## Co in P63/mmc, free-standing (0001) slab, 0.2 nm thick,, 1-atom-thick layer
r²SCAN on rescaled PBEsol geometries results
remark: not checked against measurements
excess energy with respect to bulk at 0 K: 1.623 eV atom⁻¹
surface excess energy based on nominal area at 0 K: 2.45 J/m²

## C in Fd-3m, vacancy-mediated In diffusion on the C sublattice, path: the lowest for long-range travel, charge +1
DD-r²SCAN results
remark: the same calculation in r2SCAN missed its lab check
volume of migration, defined as +∂E_m/∂p: 7.4 Å^3
strain derivative of the migration barrier for biaxial strain in the (001) plane (tensile positive), minimum over orientations: -477 meV/%
dE_m/dε for in-plane biaxial strain, (001) plane (ε > 0 in tension, max. over orientations): -318 meV/%
smallest signed change in migration barrier per unit tensile strain over all orientations, uniaxial stress along [110]: -598 meV/%
max. dE_m/dε over orientations (uniaxial stress ∥ [110], tensile ε > 0): 126 meV/%

## clean tungsten (110) surface, bis(ethylcyclopentadienyl)ruthenium adsorbed on a full inhibitor layer of aniline (bound by aniline → C6H6N* + ½ H2; 2.0 per nm²), less one molecule per cell,, 1.48 nm² supercell, gas pressure 10 Pa
transition-state theory on rev-vdW-DF2//r²SCAN+rVV10 results
remark: not checked against measurements; with estimated vibrations
base-10 logarithm of the equilibrium fractional coverage of the intact adsorbate at 250 °C, without reactions: 0.0

## isolated neutral K–Mo atom pair, lowest state identified, atoms colliding head-on, vs. initial relative kinetic energy
scalar-relativistic CCSD(T) results
remark: not checked against measurements
distance of closest approach at 10 eV: 1.657 Å
distance of closest approach at 30 eV: 1.363 Å
distance of closest approach at 100 eV: 1.055 Å
distance of closest approach at 300 eV: 0.811 Å
distance of closest approach at 1000 eV: 0.565 Å
distance of closest approach at 3000 eV: 0.3862 Å

## amorphous In-Ga-Zn oxide (In:Ga:Zn = 5:1:3), In atom (with a share of the trapped electrons; neighbours O at 2.11, 2.16, 2.25 and 2.41 Å; nearest metal In at 2.87 Å; 3.38 Å from the defect) at interstitial H (charge -1; as a hydroxyl; nearest metals Zn at 2.6 Å, In at 2.8 Å, In at 2.9 Å, In at 3.1 Å and In at 3.1 Å)
r2SCAN meta-GGA results
remark: such values missed their lab check, which had only other elements; a learned potential made the glass; metals trap two of the electrons, and in HSE06 such forms are almost never as stable as charge +1; includes a lasting rearrangement of the glass; the sign means little, as η is near 1
quadrupole coupling constant C_Q of ¹¹⁵In: 206 MHz
electric-field-gradient (EFG) asymmetry η: 0.95

## gas-phase dissociation Te(OH)(OiPr)⁺ → Te(OH)⁺ + OiPr
ωB97M-V//ωB97X-D3(BJ) results
remark: not checked against measurements
fragmentation energy at 0 K: 3.09 eV

## amorphous In-Ga-Zn-O (In:Ga:Zn = 2:1:1), O atom (bonded to 3 In and 1 Zn at 1.99 to 2.34 Å), quenched sample no. 7, free of defects
LAK on r²SCAN geometries results
remark: such values missed their lab check; a learned potential made the glass
NQCC C_Q for ¹⁷O: 3.13 MHz

## Cl/Ge(001)-(2×1), reaction SiH4(g) + Cl* → H* + SiH3Cl(g) (exchange with a surface group; the two bonds swap partners) at a surface Sn atom next to Ge, 2.56 nm² simulation cell
transition-state theory on ωB97M-V//r²SCAN+rVV10 with a CCSD(T) cluster correction results
remark: not checked against measurements
log10 of the reaction rate per free site in s⁻¹ from the gas at 1 Torr and 300 °C: -8.9
log10 of the reaction rate per free site in s⁻¹ from the gas at 1 Torr and 400 °C: -7.2
log10 of the reaction rate per free site in s⁻¹ from the gas at 1 Torr and 500 °C: -5.9
log10[k(300 °C)/s⁻¹], starting from the adsorbed state: -1.0

## surface reaction H2O_ads → OH_ads + H_ads on single-crystal Ni(111)
r²SCAN+rVV10//rev-vdW-DF2 results
remark: the same calculation in rev-vdW-DF2 missed its lab check
E_a from the adsorbed reactant: 1.00 eV
saddle-point energy with respect to the gaseous reactant: 0.41 eV

## electron-impact cracking of BH2Br gas to BHBr⁺ + H + 2e⁻
CCSD(T)//ωB97X-D3(BJ) results
remark: not checked against measurements
0 K thermochemical limit for the reaction: 11.86 eV

## unsupported (110) nanosheet comprising 8 cationic layers of m-HfO2 (P21/c), surface peroxide formed by adding 3 O to each face of the 38 Å² cell
r²SCAN on r²SCAN+rVV10 geometries results
remark: not checked against measurements
surface energy (mean of both faces, relative to the crystal and free O2 at 0 K): 2.37 J/m²
excess energy over the bulk monoclinic (P21/c) polymorph and free O2 molecules at 0 K: 700.3 meV per cation
energy change on O2 uptake by the bare film to form peroxide, per oxygen atom added (negative if favored): 0.557 eV
magnitude of the vacuum-level offset between the two faces: 0.01 eV

## Sc single atom + V_S(top) in free-standing 1H-WS2 monolayer, transition-state structure for through-plane migration across the sheet
r²SCAN+rVV10 results
h above the central plane of the sheet: -0.59 Å
Q_B(Sc): 1.47 e
Sc magnetic moment (Hirshfeld): 0.24 μ_B
total spin moment M_tot: 1 μ_B
minimum Sc–S distance: 2.28 Å
minimum Sc–W distance: 2.49 Å